r²SCAN with HSE06 band edges predicts that interstitial Sc in ScWN3 (P21/m) (in equilibrium with the phases into which the crystal would decompose) (remark: further charges may be stable) has a defect formation energy E^f for a mid-gap Fermi level of 0.41 eV.
r²SCAN with HSE06 band edges predicts that Mo_i in zincblende cadmium(II) sulfide (F-43m) (Δμ at the growth limit of lowest defect ΔHf) (remark: further charges may be stable) has a defect formation energy E^f for a mid-gap Fermi level of 2.93 eV.
r²SCAN+rVV10 with HSE06 band edges predicts that H_i in orthorhombic silicon monophosphide (Cmc21) (Δμ at the growth limit of lowest defect ΔHf) has a defect formation energy E^f for a mid-gap Fermi level of 1.31 eV.
r²SCAN with HSE06 band edges gives H_O in bixbyite scandium(III) oxide (Δμ at the growth limit of lowest defect ΔHf) a defect formation energy E^f for a mid-gap Fermi level of -1.10 eV.
r²SCAN+rVV10 with HSE06 band edges predicts that Ti vacancy in BaSrTiS4 (P21/m) (in the growth that favours it most) (remark: further charges may be stable) has a defect formation energy E^f for a mid-gap Fermi level of 1.68 eV.
r²SCAN with HSE06 band edges predicts that C_P in tetragonal ordered In0.5Al0.5P (P-4m2) (Δμ at the growth limit of lowest defect ΔHf) has a defect formation energy E^f for a mid-gap Fermi level of 1.72 eV.
r²SCAN+rVV10 with HSE06 band edges predicts that Pb_Bi in orthorhombic Ba2BiInSe5 (Cmc21) (Δμ at the growth limit of lowest defect ΔHf) has a defect formation energy E^f for a mid-gap Fermi level of 0.04 eV.
r²SCAN with HSE06 band edges predicts that Li_Mg in rhombohedral MgSn(BO3)2 (R-3) (Δμ at the growth limit of lowest defect ΔHf) (remark: further charges may be stable) has a defect formation energy E^f for a mid-gap Fermi level of 0.74 eV.